First-principles data

AM05 run on ordered Sn0.25Ge1.75C (space group P3m1, trigonal), uniaxial [11-20] strain of +1% finished: density of states N(E) averaged over approximately E_F ± 0.4 eV = 0.144 states/eV per atom
BEEF-vdW run on AgIn2NiBiSb (space group C2, monoclinic) finished: density of states N(E) averaged over approximately E_F ± 0.4 eV = 0.515 states/eV per atom, energy relative to the composition-weighted average of AgIn2NiBi2 and AgIn2NiSb2 in their F222 forms = -1.792 meV per atom
r2SCAN+SOC run on CaZrBi2 (space group C2/m, monoclinic) finished: density of states N(E) averaged over approximately E_F ± 0.4 eV = 0.324 states/eV per atom
DFT (r2SCAN) run on Ti3V2CrN6 (space group C2/m, monoclinic) finished: density of states N(E) averaged over approximately E_F ± 0.4 eV = 0.459 states/eV per atom, DOS spin polarization near E_F = 12.98 %, highest Γ-point phonon frequency of the simulation cell = 631.0 1/cm, largest atomic spin magnetic moment = 2.365 Bohr magnetons
HISS run on NbW2Mo9 (space group Immm, orthorhombic), -0.75% (010) biaxial strain finished: density of states N(E) averaged over approximately E_F ± 0.4 eV = 0.384 states/eV per atom, E_strained − E_unstrained = 2.912 meV per atom, direction-averaged in-plane stress σ_ip (positive for tension) = -4.007 GPa
DFT (PBEsol) run on Ta2WZn (space group P4/mmm, tetragonal) finished: density of states N(E) averaged over approximately E_F ± 0.4 eV = 0.484 states/eV per atom, highest Γ-point phonon frequency of the simulation cell = 221.2 1/cm
rVV10 run on ordered Hf0.25Zr0.75Ag2 (space group Immm, orthorhombic) finished: density of states N(E) averaged over approximately E_F ± 0.4 eV = 0.537 states/eV per atom
hybrid DFT (HSE06) run on Pb4Ir2Pt2C3N (space group Fmmm, orthorhombic) finished: density of states N(E) averaged over approximately E_F ± 0.4 eV = 0.292 states/eV per atom
HISS run on Ti6Hf2NbIn3 (space group Cmmm, orthorhombic) finished: density of states N(E) averaged over approximately E_F ± 0.4 eV = 0.596 states/eV per atom, energy relative to the composition-weighted average of Ti2NbIn and Ti2HfIn in their P4/mmm forms = 14.04 meV per atom
OFR2 run on In6S2Se2Te5 (space group C2/m, monoclinic), using the Sb6S2Se2Te5 cell parameters finished: density of states N(E) averaged over approximately E_F ± 0.4 eV = 0.279 states/eV per atom
DFT (PBEsol) run on HfTaPt4 (space group Cmmm, orthorhombic) finished: density of states N(E) averaged over approximately E_F ± 0.4 eV = 0.403 states/eV per atom, highest Γ-point phonon frequency of the simulation cell = 175.3 1/cm
DFT (PBEsol) run on platinum manganese (MnPt) (space group P4/mmm, tetragonal) finished: density of states N(E) averaged over approximately E_F ± 0.4 eV = 0.631 states/eV per atom, largest atomic spin magnetic moment = 3.499 Bohr magnetons [measured: ordered moment 4.3 μB (for Mn, atomically ordered)]
MS0 run on WV3S6Te2 (space group P3m1, trigonal) finished: density of states N(E) averaged over approximately E_F ± 0.4 eV = 0.207 states/eV per atom, DOS spin polarization near E_F = 2.90 %, largest atomic spin magnetic moment = 1.097 Bohr magnetons
hybrid DFT (HSE06) run on Mg2HfTiAg8 (space group Immm, orthorhombic) finished: density of states N(E) averaged over approximately E_F ± 0.4 eV = 0.340 states/eV per atom, energy relative to the composition-weighted average of MgTiAg4 and MgHfAg4 in their Cmmm forms = 0.725 meV per atom
hybrid DFT (HSE06) run on PtPd3Mn4 (space group I4/mmm, tetragonal) finished: density of states N(E) averaged over approximately E_F ± 0.4 eV = 0.255 states/eV per atom, largest atomic spin magnetic moment = 4.487 Bohr magnetons
hybrid DFT (HSE06) run on Ta6Cr2FeCo3 (space group Immm, orthorhombic) finished: density of states N(E) averaged over approximately E_F ± 0.4 eV = 0.460 states/eV per atom, DOS spin polarization near E_F = 55.06 %, largest atomic spin magnetic moment = 2.152 Bohr magnetons
DFT (r2SCAN) run on V3Al (space group P4/mmm, tetragonal) finished: density of states N(E) averaged over approximately E_F ± 0.4 eV = 0.800 states/eV per atom
HSEsol run on TaNb2Au6Ga3 (space group Cmmm) finished: density of states N(E) averaged over approximately E_F ± 0.4 eV = 0.383 states/eV per atom
rev-vdW-DF2 run on Ta4W4TiRu (space group P-1) finished: density of states N(E) averaged over approximately E_F ± 0.4 eV = 0.657 states/eV per atom
hybrid DFT (HSE06) run on MgMnAu3Sn (space group R3m, rhombohedral) (remark: not the ground state) finished: density of states N(E) averaged over approximately E_F ± 0.4 eV = 0.301 states/eV per atom, DOS spin polarization near E_F = -15.33 %, largest atomic spin magnetic moment = 4.577 Bohr magnetons
GFN1-xTB (tight binding) run on PbGe5Si2 (space group Pmm2) finished: density of states N(E) averaged over approximately E_F ± 0.4 eV = 0.161 states/eV per atom
DFT (r2SCAN) run on Ba6InGaO10 (space group I-42m, tetragonal), +1.5% (001) biaxial strain finished: density of states N(E) averaged over approximately E_F ± 0.4 eV = 1.107 states/eV per atom, E_strained − E_unstrained = 2.651 meV per atom, direction-averaged in-plane stress σ_ip (positive for tension) = 1.458 GPa
DFT (PBEsol) run on Ti2Cd (space group Fmmm, orthorhombic) finished: density of states N(E) averaged over approximately E_F ± 0.4 eV = 0.768 states/eV per atom
DFT (PBEsol) run on Mo2Ge (space group P-31m, trigonal) (remark: doubtful: it relaxed to a cell whose proportions differ from the given one's by over 8%) finished: density of states N(E) averaged over approximately E_F ± 0.4 eV = 0.592 states/eV per atom
DFT (PBEsol) run on NiCoGe4 (space group Cmmm, orthorhombic) finished: density of states N(E) averaged over approximately E_F ± 0.4 eV = 0.406 states/eV per atom, highest Γ-point phonon frequency of the simulation cell = 322.4 1/cm
DFT (PBEsol) run on Si6GeCSn4 (space group C2), +2.4% biaxial strain in the (001) plane, other dimensions held finished: density of states N(E) averaged over approximately E_F ± 0.4 eV = 0.170 states/eV per atom, E_strained − E_unstrained = 12.94 meV per atom, direction-averaged in-plane stress σ_ip (positive for tension) = 3.638 GPa
DFT (PBEsol) run on Sc3RuLi2 (space group P4/mmm, tetragonal) finished: density of states N(E) averaged over approximately E_F ± 0.4 eV = 0.948 states/eV per atom, DOS spin polarization near E_F = 2.01 %, highest Γ-point phonon frequency of the simulation cell = 351.5 1/cm, largest atomic spin magnetic moment = 0.093 Bohr magnetons
rVV10 run on LaY5Cl6 (space group Cm, monoclinic) finished: density of states N(E) averaged over approximately E_F ± 0.4 eV = 1.024 states/eV per atom, Voigt–Reuss–Hill shear modulus = 11.96 GPa, VRH-averaged elastic modulus E = 31.40 GPa, highest Γ-point phonon frequency of the simulation cell = 267.0 1/cm, energy relative to the composition-weighted average of YCl and LaCl in their R-3m forms = 1.736 meV per atom, VRH Poisson's ratio = 0.313
LAK run on ordered Hf0.25Zr0.75Ge (space group Cm, monoclinic) finished: density of states N(E) averaged over approximately E_F ± 0.4 eV = 0.346 states/eV per atom
vdW-DF-cx run on IrSiGe (space group Pmn21, orthorhombic) finished: density of states N(E) averaged over approximately E_F ± 0.4 eV = 0.380 states/eV per atom
r2SCAN+SOC run on Ge3BiGaTe6 (space group R3m, rhombohedral) finished: density of states N(E) averaged over approximately E_F ± 0.4 eV = 0.293 states/eV per atom
DFT (r2SCAN) run on Cd3In2GaBi3S3 (space group Cm), on the lattice of Cd3In2GaSb3S3 finished: density of states N(E) averaged over approximately E_F ± 0.4 eV = 0.061 states/eV per atom